Simulation summary

When a C atom (in C9H23HfN2O; bonded to 2 H, N and C; one of 2 alike) of the adsorbed product of the step O-Hf(NEtMe)3* + iPrOH → O-Hf(NEtMe)2(OiPr)* + HNEtMe (earlier: Hf(NEtMe)4 binds at O-H and loses NEtMe as HNEtMe) on silanol-terminated SiO2 (α-cristobalite, (101) face) with 4.9 single ≡Si–OH sites per nm² (coverage 0.61 per nm²) is calculated with PBEsol ΔSCF on r²SCAN+rVV10 geometries (remark: its lab check passed, but had no case like this; the product may have lower forms), the core-level C 1s binding energy (from the vacuum level of the adsorbate-free surface, calibrated to one measured line) is 290.57 eV. When a C atom (bonded to 3 C, and to 2 Ru of the surface) of intact adsorbed benzaldehyde on (2×2)-O/Ru(0001) (0.25 ML, hcp hollow) (coverage 0.99 per nm²) is calculated with RPBE ΔSCF on r²SCAN+rVV10 geometries (remark: its lab check passed, but had no case like this; a bond of the surface opens), the core-level C 1s binding energy (from the Fermi level, calibrated to one measured line) is 284.37 eV.